Q: What does r²SCAN+rVV10 give for AsTeS$_2$ (P1, triclinic)?
A: The nearest neighbours (As–S) is 2.27 Å and the nearest neighbours (Te–S) is 2.40 Å.

Q: What does r²SCAN+rVV10 give for CsRbHgBr$_4$ (P2$_1$/m, monoclinic)?
A: The nearest neighbours (Hg–Br) is 2.58 Å, the nearest neighbours (Rb–Br) is 3.48 Å and the nearest neighbours (Cs–Br) is 3.55 Å.

Q: What does r²SCAN give for Ag2CuPtO4 (P2/m)?
A: The nearest neighbours (Cu–O) is 1.94 Å, the nearest neighbours (Pt–O) is 2.01 Å and the nearest neighbours (Ag–O) is 2.10 Å.

Q: What does r²SCAN+U+rVV10 give for dittmarite-type NH4NiPO4·H2O?
A: The nearest neighbours (H–O) is 0.98 Å, the nearest neighbours (N–H) is 1.03 Å, the nearest neighbours (P–O) is 1.52 Å and the nearest neighbours (Ni–O) is 2.02 Å.

Q: What does r²SCAN give for laurionite-type strontium hydroxide iodide?
A: The nearest neighbours (O–H) is 0.96 Å, the nearest neighbours (Sr–O) is 2.46 Å and the nearest neighbours (H–I) is 3.05 Å.

Q: What does r²SCAN give for SrIn$_2$F$_8$ (C2/m, monoclinic)?
A: The nearest neighbours (In–F) is 2.16 Å and the nearest neighbours (Sr–F) is 2.53 Å.

Q: What does r²SCAN+rVV10 give for K3Al2As3 (P21/m)?
A: The nearest neighbours (Al–As) is 2.44 Å and the nearest neighbours (K–As) is 3.26 Å.

Q: What does r²SCAN+rVV10 give for ZnInAlTe$_4$ (I$\bar{4}$, tetragonal)?
A: The nearest neighbours (Al–Te) is 2.63 Å, the nearest neighbours (Zn–Te) is 2.65 Å and the nearest neighbours (In–Te) is 2.80 Å.

Task: estimate the r²SCAN result for LiSi$_2$N$_3$ (Cmc2$_1$, orthorhombic).
Answer: nearest neighbours (Si–N) 1.68 Å and nearest neighbours (Li–N) 2.06 Å

Q: What does r²SCAN+U give for Sr2FeSbO6 (I4/m)?
A: The nearest neighbours (Sb–O) is 1.98 Å, the nearest neighbours (Fe–O) is 2.01 Å and the nearest neighbours (Sr–O) is 2.61 Å.

Q: What does r²SCAN give for Ba$_5$V$_3$O$_{12}$F apatite?
A: The nearest neighbours (V–O) is 1.71 Å, the nearest neighbours (Ba–F) is 2.59 Å and the nearest neighbours (Ba–O) is 2.66 Å.

Q: What does r²SCAN+rVV10 give for Ca$_6$Se$_5$S (C2/m, monoclinic)?
A: The nearest neighbours (Ca–S) is 2.89 Å and the nearest neighbours (Ca–Se) is 2.93 Å.

Task: estimate the r²SCAN result for SrBiO(AsO4) (P-1).
Answer: nearest neighbours (As–O) 1.68 Å, nearest neighbours (Bi–O) 2.10 Å and nearest neighbours (Sr–O) 2.51 Å

Task: estimate the r²SCAN result for half-Heusler ScRhTe.
Answer: nearest neighbours (Rh–Te) 2.72 Å and nearest neighbours (Sc–Rh) 2.72 Å

Q: What does r²SCAN give for Ag2MgInF7 (Imma)?
A: The nearest neighbours (Mg–F) is 1.93 Å, the nearest neighbours (In–F) is 2.07 Å and the nearest neighbours (Ag–F) is 2.36 Å.

Q: What does r²SCAN+rVV10 give for Ge4TeSe3 (Pmn21)?
A: The nearest neighbours (Ge–Se) is 2.57 Å and the nearest neighbours (Ge–Te) is 2.79 Å.

Task: estimate the r²SCAN result for zincospiroffite (Zn$_2$Te$_3$O$_8$).
Answer: nearest neighbours (Te–O) 1.88 Å and nearest neighbours (Zn–O) 2.00 Å

Task: estimate the r²SCAN+U result for Ba$_2$La$_2$Mn$_4$O$_{11}$ (Cmmm, orthorhombic).
Answer: nearest neighbours (Mn–O) 1.89 Å, nearest neighbours (La–O) 2.57 Å and nearest neighbours (Ba–O) 2.82 Å

Task: estimate the r²SCAN result for Ba$_2$YbBiO$_6$ (R$\bar{3}$, rhombohedral).
Answer: nearest neighbours (Bi–O) 2.10 Å, nearest neighbours (Yb–O) 2.19 Å and nearest neighbours (Ba–O) 2.79 Å

Q: What does r²SCAN give for SrTaSbO$_6$ (P$\bar{3}$1c, trigonal)?
A: The nearest neighbours (Sb–O) is 1.99 Å, the nearest neighbours (Ta–O) is 2.00 Å and the nearest neighbours (Sr–O) is 2.56 Å.

Q: What does r²SCAN give for NaNd$_2$IrO$_6$ (P2$_1$/c, monoclinic)?
A: The nearest neighbours (Ir–O) is 1.93 Å, the nearest neighbours (Na–O) is 2.23 Å and the nearest neighbours (Nd–O) is 2.33 Å.

Q: What does r²SCAN+rVV10 give for CaBr$_2$·6H$_2$O (P321, trigonal)?
A: The nearest neighbours (O–H) is 0.97 Å, the nearest neighbours (H–Br) is 2.36 Å and the nearest neighbours (Ca–O) is 2.43 Å.

Task: estimate the r²SCAN result for baddeleyite titanium(IV) oxide.
Answer: nearest neighbours (Ti–O) 1.86 Å

Q: What does r²SCAN give for Ba$_2$Nb$_6$O$_{15}$(TeO$_3$)$_2$ (C2/m, monoclinic)?
A: The nearest neighbours (Nb–O) is 1.84 Å, the nearest neighbours (Te–O) is 1.88 Å and the nearest neighbours (Ba–O) is 2.80 Å.

Task: estimate the r²SCAN+rVV10 result for Ga2Se3 (I41md).
Answer: nearest neighbours (Ga–Se) 2.36 Å

Q: What does r²SCAN+U give for triiron tetraoxide (Imma, orthorhombic)?
A: The nearest neighbours (Fe–O) is 1.88 Å.

Q: What does r²SCAN give for barium zinc orthosilicate (P6$_3$, hexagonal)?
A: The nearest neighbours (Si–O) is 1.63 Å, the nearest neighbours (Zn–O) is 1.94 Å and the nearest neighbours (Ba–O) is 2.71 Å.

Task: estimate the r²SCAN result for La$_2$Cu$_2$O$_2$TeSe (P4mm, tetragonal).
Answer: nearest neighbours (La–O) 2.38 Å, nearest neighbours (Cu–Se) 2.51 Å and nearest neighbours (Cu–Te) 2.65 Å

Q: What does r²SCAN give for BaPt(SO$_4$)$_2$ (C2/m, monoclinic)?
A: The nearest neighbours (S–O) is 1.44 Å, the nearest neighbours (Pt–O) is 2.02 Å and the nearest neighbours (Ba–O) is 2.71 Å.

Task: estimate the r²SCAN result for LiBaPO4 (P31c).
Answer: nearest neighbours (P–O) 1.54 Å, nearest neighbours (Li–O) 1.89 Å and nearest neighbours (Ba–O) 2.77 Å

Q: What does r²SCAN give for Ba$_3$Ga$_2$N$_4$ (Pnna, orthorhombic)?
A: The nearest neighbours (Ga–N) is 1.97 Å and the nearest neighbours (Ba–N) is 2.62 Å.

Q: What does r²SCAN give for ordered Sr$_{0.5}$Ca$_{0.5}$F$_2$ (R$\bar{3}$m, rhombohedral)?
A: The nearest neighbours (Ca–F) is 2.34 Å and the nearest neighbours (Sr–F) is 2.47 Å.